BC8 Si, -0.5% biaxial strain parallel to (111) by MS1 => calculated band gap 0.00 eV [experiment: unstrained Si (BC8, Ia-3): band gap 0.03 eV (direct)]
2H-WSe₂, ε_[11-20] = -1%, uniaxial by r2SCAN+D3(BJ) => energy relative to the unstrained cell 1.317 meV/atom, uniaxial stress, positive in tension -2.021 GPa